Calculations on the gas-phase dissociative electron attachment e⁻ + GaH(NEtMe) → Ga(NEtMe) + H⁻ with CCSD(T)//ωB97X-D3(BJ) (remark: not checked against measurements) yield a 0 K thermochemical threshold energy of 0.57 eV. Calculations on the gas-phase dissociative ionization e⁻ + IrBr(CO)3 → Ir(CO)3 + Br⁺ + 2 e⁻ with PBE0-D3(BJ)//ωB97X-D3(BJ) (remark: not checked against measurements) yield a 0 K thermochemical threshold energy of 15.22 eV. With r2SCAN-D4//ωB97X-D3(BJ), we obtain for dissociative ionization of gaseous CH3 into CH2 + H⁺ + 2 e⁻ by electron impact (remark: not checked against measurements) a 0 K thermochemical threshold energy of 18.23 eV. With r2SCAN-D4//ωB97X-D3(BJ), we obtain for the gas-phase dissociative electron attachment e⁻ + Ru(allyl)I(CO)3 → Ru(allyl)I(CO)2⁻ + CO (remark: not checked against measurements) a 0 K thermochemical threshold energy of -0.61 eV. With PBE0-D3(BJ)//ωB97X-D3(BJ), we obtain for the gas-phase dissociative ionization e⁻ + SnH2(OH)2 → SnH(OH)2 + H⁺ + 2 e⁻ (remark: not checked against measurements) a 0 K thermochemical threshold energy of 16.58 eV. With B2GP-PLYP-D3(BJ)//ωB97X-D3(BJ), we obtain for CH2Cl⁻ formation by electron impact on gas-phase CH2ClCH2Cl (ion-pair channel, with CH2Cl⁺ as co-product) (parent molecule: 1,2-dichloroethane) (remark: not checked against measurements) a 0 K thermochemical threshold energy of 11.77 eV. With ωB97M-V//ωB97X-D3(BJ), we obtain for the NH3⁺ + NbCl5 + 2e⁻ fragmentation channel of gas-phase NbCl5(NH3) under electron impact (remark: not checked against measurements) a 0 K thermochemical threshold energy of 11.21 eV. With PBE0-D3(BJ)//ωB97X-D3(BJ), we obtain for the gas-phase dissociative ionization e⁻ + SiMe(SiH3) → Si(SiH3)⁺ + CH3 + 2 e⁻ (remark: not checked against measurements) a 0 K thermochemical threshold energy of 10.74 eV. With B2GP-PLYP-D3(BJ)//ωB97X-D3(BJ), we obtain for electron-impact ion-pair formation from gas-phase Ni(C2H4)(CO)2 producing Ni(CO)2⁻ and C2H4⁺ (remark: not checked against measurements; the double hybrid and the other functionals disagree; spin-contaminated) a 0 K thermochemical threshold energy of 13.13 eV. Calculations on the gas-phase dissociative electron attachment e⁻ + SeH(CF3) → Se(CF3)⁻ + H with r2SCAN-D4//ωB97X-D3(BJ) (remark: not checked against measurements) yield a 0 K thermochemical threshold energy of 0.37 eV. Calculations on the gas-phase dissociative electron attachment e⁻ + MoCpMe(CO) → MoCp(CO)⁻ + CH3 with r2SCAN-D4//ωB97X-D3(BJ) (remark: not checked against measurements; a ground state's spin is unsure) yield a 0 K thermochemical threshold energy of 1.47 eV. Calculations on the reaction TiCl2Br2(g) + e⁻ → TiCl2Br(g) + Br⁻(g) with PBE0-D3(BJ)//ωB97X-D3(BJ) (remark: not checked against measurements) yield a 0 K thermochemical threshold energy of -0.12 eV. Calculations on the gas-phase dissociative electron attachment e⁻ + SiH3(OiPr) → SiH3⁻ + OiPr with ωB97M-V//ωB97X-D3(BJ) (remark: not checked against measurements) yield a 0 K thermochemical threshold energy of 3.31 eV. With ωB97M-V//ωB97X-D3(BJ), we obtain for dissociative ionization of gaseous WCl4 into WCl3 + Cl⁺ + 2 e⁻ by electron impact (remark: not checked against measurements) a 0 K thermochemical threshold energy of 16.79 eV. With PBE0-D3(BJ)//ωB97X-D3(BJ), we obtain for the gas-phase dissociative electron attachment e⁻ + InF2Cl → InFCl + F⁻ (remark: not checked against measurements) a 0 K thermochemical threshold energy of 1.03 eV. With r2SCAN-D4//ωB97X-D3(BJ), we obtain for the gas-phase dissociative ionization e⁻ + MoOCl(NMe2) → MoO(NMe2) + Cl⁺ + 2 e⁻ (remark: not checked against measurements; a ground state's spin is unsure) a 0 K thermochemical threshold energy of 17.49 eV.